Simulation summary

DFT-r2SCAN gives Ti12CuSn3 [Pmmm] a calculated Eg (with SOC) of 0.00 eV. DFT-r2SCAN predicts that Ti5TaIn2 [I4/mmm] has a calculated Eg (with SOC) of 0.00 eV. DFT-r2SCAN gives Ti3NTe [Cmcm] a calculated Eg (with SOC) of 0.00 eV. DFT-r2SCAN predicts that Y4PtZn [F-43m] has a calculated Eg (with SOC) of 0.00 eV. DFT-HSE06 predicts that BiAsSe [C2/m] has a calculated Eg (with SOC) of 0.00 eV. DFT-r2SCAN predicts that Y2VIr4Ge3 [P-4m2] has a calculated Eg (with SOC) of 0.00 eV. r2SCAN+rVV10 gives AgPb2Cl6 [P42/mnm] a calculated Eg (with SOC) of 0.00 eV. DFT-r2SCAN predicts that Ca4HfTa3N8 [R-3m] has a calculated Eg (with SOC) of 0.00 eV. DFT-r2SCAN predicts that HfTa8Nb2 [C2/m] has a calculated Eg (with SOC) of 0.00 eV. DFT-HSE06 predicts that Ge2SbSe3 [P21/m] has a calculated Eg (with SOC) of 0.00 eV. r2SCAN+rVV10 predicts that La3CoSb [Pm-3m] has a calculated Eg (with SOC) of 0.00 eV. DFT-HSE06 predicts that Ca3W3N5 [P-1] has a calculated Eg (with SOC) of 0.00 eV.